Calculated properties

With rVV10, we obtain for Al substituting for W (next to 6 Se) in NbW3S2Se6 in Imm2 (1 in 6) a density of electronic states g(E) within roughly 0.4 eV on either side of the Fermi level of 0.562 states/eV per atom. With M11-L, we obtain for P incorporated on the Si sublattice (P_Si) (site 5 of 7) in Si7C in #6 (x_P = 7.14%) a density of electronic states g(E) within roughly 0.4 eV on either side of the Fermi level of 0.195 states/eV per atom. With HSE12s, we obtain for a neutral La-site vacancy (V_La) (next to 5 P and 1 Sb) in La5P4Sb in #12 (30-atom supercell) a density of electronic states g(E) within roughly 0.4 eV on either side of the Fermi level of 0.386 states/eV per atom. Calculations on Zr substituting for Ta in TiTaCo5Pt in Pmm2 (1 in 4) with r2SCAN+SOC yield a density of electronic states g(E) within roughly 0.4 eV on either side of the Fermi level of 0.862 states/eV per atom. Calculations on Pt incorporated on the Mo sublattice (Pt_Mo) (10-fold site) in Mo-Al compound MoAl4 in #8 (1 of 6 replaced) with r²SCAN yield a density of electronic states g(E) within roughly 0.4 eV on either side of the Fermi level of 0.272 states/eV per atom. Calculations on a neutral Co vacancy in ZrRuCo2B in P4/mmm (30-atom cell) with BEEF-vdW yield a density of electronic states g(E) within roughly 0.4 eV on either side of the Fermi level of 0.549 states/eV per atom, a spin polarisation of the electronic states near the Fermi level of -23.71 %, a total spin moment m_s of the cell of 4.343 μ_B and a maximum local spin moment of 0.657 μ_B. Calculations on Al5N4As in #8 with LDA yield a density of electronic states g(E) within roughly 0.4 eV on either side of the Fermi level of 0.089 states/eV per atom. Calculations on a neutral Hf-site vacancy (V_Hf) (site 3 of 3) in Hf3W3C4Si2 in #156 (48-atom supercell) with GGA-PBEsol (remark: doubtful: the cells may differ in a second way, such as a distortion that only some of them made, so their differences needn't come from the stated change) yield a density of electronic states g(E) within roughly 0.4 eV on either side of the Fermi level of 0.415 states/eV per atom. Calculations on a neutral Ti vacancy in orthorhombic TiNiSi in Pnma (24-atom cell) with GGA-PBEsol yield a density of electronic states g(E) within roughly 0.4 eV on either side of the Fermi level of 0.686 states/eV per atom. Calculations on Cl incorporated on the O sublattice (Cl_O) in silver cadmium gallium oxide AgCd2GaO4 in #121 (1 of 16 replaced) with GGA-PBEsol yield a density of electronic states g(E) within roughly 0.4 eV on either side of the Fermi level of 0.053 states/eV per atom. Calculations on TiMoFe in Imma with r²SCAN yield a density of electronic states g(E) within roughly 0.4 eV on either side of the Fermi level of 1.027 states/eV per atom. With HSE, we obtain for a neutral vanadium-on-Ru antisite defect in V-Ru-Ir compound V2Ru3Ir3 in #187 (24-atom supercell) a density of electronic states g(E) within roughly 0.4 eV on either side of the Fermi level of 0.527 states/eV per atom.